Computed values

Task: estimate the r2SCAN result for the (211) surface of CsCl-type LaAg (Pm-3m).
Answer: surface formation energy 0.89 J m⁻²

Q: What does r2SCAN give for an intermetallic PaRhAl5(102) slab (P4/mmm, #123)?
A: The surface formation energy is 1.75 J m⁻².

Task: estimate the PBEsol result for an intermetallic Mo3Ir(111) slab (Pm-3n, #223).
Answer: surface formation energy 3.23 J m⁻²

Q: What does r2SCAN give for an intermetallic SrPd2Au4(211) slab (I4/mmm, #139)?
A: The surface formation energy is 1.01 J m⁻².

Q: What does r2SCAN give for the (20-21) facet of magnesium zinc phosphide (MgZn2P2) (P-3m1, #164)?
A: The surface formation energy is 0.66 J m⁻².

Q: What does r2SCAN give for an intermetallic VFe3Al2(01-12) slab (P-3m1, #164)?
A: The surface formation energy is 2.15 J m⁻².

Q: What does r2SCAN give for the (20-1) facet of strontium calcium cobalt nitride (SrCaCoN2) (C2/m, #12)?
A: The surface formation energy is 0.67 J m⁻².

Task: estimate the r2SCAN+rVV10 result for the (001) facet of lanthanum manganese ruthenium silicide (La4Mn3RuSi4) (P-4m2, #115).
Answer: surface formation energy 0.66 J m⁻²

Q: What does r2SCAN+rVV10 give for an Ag2HgGeTeS3(111) slab (Cm, #8)?
A: The surface formation energy is 0.41 J m⁻².

Task: estimate the r2SCAN result for the (20-1) surface of X2-Y2SiO5 (C2/c).
Answer: surface formation energy 1.10 J m⁻²

Task: estimate the r2SCAN+rVV10 result for a sulvanite-type Cu3VTe4(311) slab (P-43m, #215) (remark: may be polar).
Answer: surface formation energy 0.69 J m⁻²

Task: estimate the r2SCAN result for a ZnGaPS(11-20) slab (R3m, #160).
Answer: surface formation energy 0.73 J m⁻²

Task: estimate the r2SCAN result for the (310) facet of strontium iron oxide (Sr4Fe4O11) (Cmmm, #65) (remark: may be polar).
Answer: surface formation energy 1.19 J m⁻²

Task: estimate the PBEsol result for the (101) facet of zirconium titanium antimonide (ZrTi2Sb) (Cmcm, #63).
Answer: surface formation energy 1.79 J m⁻²

Q: What does r2SCAN+rVV10 give for the (001) facet of rubidium zinc phosphide (RbZn4P3) (P4/mmm, #123)?
A: The surface formation energy is 0.43 J m⁻².

Task: estimate the r2SCAN result for an intermetallic Sc3MgAu4(11-20) slab (R-3m, #166).
Answer: surface formation energy 1.18 J m⁻²

Q: What does r2SCAN give for the (01-12) surface of HfTi2N3 (P-3m1)?
A: The surface formation energy is 1.51 J m⁻².

Task: estimate the r2SCAN result for an intermetallic Fe3Ni2(001) slab (P4/mmm, #123).
Answer: surface formation energy 2.50 J m⁻²

Q: What does r2SCAN give for the (312) surface of MnCo2Al4 (P4/mmm)?
A: The surface formation energy is 2.01 J m⁻².

Task: estimate the r2SCAN result for an intermetallic WAl5(10-10) slab (P6_322, #182).
Answer: surface formation energy 1.71 J m⁻²

Task: estimate the r2SCAN+rVV10 result for the (10-11) surface of Ba3AsP2 (P-62m).
Answer: surface formation energy 0.71 J m⁻²

Task: estimate the r2SCAN+rVV10 result for the (11-23) surface of Sr3LaNb3O12 (R3).
Answer: surface formation energy 1.24 J m⁻²

Task: estimate the r2SCAN+rVV10 result for the (110) facet of rubidium samarium selenide (RbSmSe4) (P4/nbm, #125).
Answer: surface formation energy 0.60 J m⁻²

Task: estimate the r2SCAN result for a Ta4SiB(211) slab (P4/mcc, #124).
Answer: surface formation energy 3.09 J m⁻²